Calculated properties

- GeTiTe3 in R-3, sheet, 1 layer: r²SCAN+D3(BJ) (remark: doubtful) cleaving energy 0.33 J m⁻²
- C3NH5Br in #2, nanosheet, 2 monolayers: DFT (LDA) cleaving energy 0.34 J m⁻²
- AlPSe3 in #146, nanosheet, 4 monolayers: PET-OMAD-S+D3(BJ) (machine-learned potential) cleaving energy 0.62 J m⁻²
- CdSn2O2Br2 in #12, nanosheet, 2 monolayers: rVV10 cleaving energy 0.38 J m⁻²